Fe3N2 [I4/mmm] was studied in DFT-HSE06 (remark: not the ground state), where its V/N equals 10.4 Å^3/atom.
Within DFT (LDA), V2BaP2 [I4/mmm] is found to have a V/N of 18.5 Å^3/atom.
Within WC, Hf2SrBa2O7 [I4/mmm] is found to have a V/N of 15.3 Å^3/atom.
SnCs2H6 [P-3m1] was studied in DFT-r2SCAN, where its V/N equals 18.3 Å^3/atom.